Computed values

compound & system & theory & remark & hydrogen binding energy at ε_F = ε_VBM(Si), taking interstitial H at a depth of 7.1 Å in Si as the reference (positive when binding is favourable) [eV] \\
\hline
P occupying a lattice site of Si with additional H near the interface between a film of SiO2 and its Si(001) substrate & 3.7 Å deep in Si, measured from interface 1 & HSE & one site in one model; its depth differs with its charge; not checked against measurements & -0.19 \\